DFT results

compound	symmetry	system	method	remark	result
cubic OsAl	#221	unsupported (110) film with a thickness of 0.64 nm, made, 3-monolayer film, J ∥ [1-10], 300 K	PBEsol on rescaled r2SCAN geometries	not checked against measurements	ballistic Landauer conductance per unit width at μ − EF = -0.2 eV 8.10 G₀/nm; ballistic Landauer conductance per unit width at μ − EF = -0.1 eV 7.85 G₀/nm; ballistic Landauer conductance per unit width at μ − EF = +0.1 eV 9.27 G₀/nm; ballistic Landauer conductance per unit width at μ − EF = +0.2 eV 7.61 G₀/nm
cubic tantalum carbide (TaC)	#225	unsupported (110) film with a thickness of 1.74 nm, made, 11-monolayer film, J ∥ [1-10], 300 K	PBEsol + non-self-consistent spin-orbit coupling on rescaled r2SCAN geometries	not checked against measurements	ballistic Landauer conductance per unit width at μ − EF = -0.2 eV 13.7 G₀/nm; ballistic Landauer conductance per unit width at μ − EF = -0.1 eV 13.8 G₀/nm; ballistic Landauer conductance per unit width at μ − EF = +0.1 eV 12.9 G₀/nm; ballistic Landauer conductance per unit width at μ − EF = +0.2 eV 12.4 G₀/nm
Nb	Im-3m	free-standing 0.7 nm thick (110) film, 3 atomic layers, with 6.4 F atoms/nm² adsorbed in an ordered layer on the top face, 300 K, current along [001]	RPBE on rescaled r2SCAN geometries	not checked against measurements	ballistic Landauer conductance per unit width at μ − EF = -0.2 eV 12.6 G₀/nm; ballistic Landauer conductance per unit width at μ − EF = -0.1 eV 12.3 G₀/nm; ballistic Landauer conductance per unit width at μ − EF = +0.1 eV 11.5 G₀/nm; ballistic Landauer conductance per unit width at μ − EF = +0.2 eV 11.3 G₀/nm
hexagonal molybdenum phosphide (MoP)	#187	unsupported (11-20) film with a thickness of 0.65 nm, made, 4-atomic-layer slab, ordered N adsorption on the top side at a coverage of 5.6 × 10¹⁴ atoms/cm², conduction along [1-100] at 300 K	r2SCAN	not checked against measurements; magnetic here, unlike the bulk, perhaps spuriously; functionals differ widely on its moments	G_ball/W 2.76 G₀/nm; ballistic electrical conductance divided by cross-section area 0.331 ×10¹⁵ S/m²; per-area ballistic conductance ratio (G/A)/(G/A)_bulk 0.557; σ/σ_bulk (same constant τ) 0.214; majority-spin fraction of the ballistic conductance 65 %; ballistic conductance normalized to the clean-film value in the same crystallographic direction 1.08